[r²SCAN] alpha-PrB3O6, (110) surface plane, O-terminated, with O and B beneath (remark: 4f levels left out): E − E_VBM of occupied surface states = 0.77 eV, depth of empty surface states below the conduction band minimum = 0.14 eV, mean tensile surface stress (τ11 + τ22)/2 = 1.3 N/m
[r2SCAN+rVV10] RbBaTaS4 (#62), (101) surface plane, terminated by 2 S, with Rb beneath: E − E_VBM of occupied surface states = 0.23 eV, depth of empty surface states below the conduction band minimum = 0.20 eV, mean tensile surface stress (τ11 + τ22)/2 = 0.4 N/m
[r²SCAN] SrCaSiO4 (#11), (010) surface plane, O-terminated, with SrCaSiO2 beneath: E − E_VBM of occupied surface states = 0.75 eV, mean tensile surface stress (τ11 + τ22)/2 = -0.2 N/m
[r²SCAN] NaSr3SbO6 (#167), (11-20) surface plane, terminated by 2 Sr, with 2 O beneath: E − E_VBM of occupied surface states = 0.17 eV, depth of empty surface states below the conduction band minimum = 0.57 eV, mean tensile surface stress (τ11 + τ22)/2 = 0.7 N/m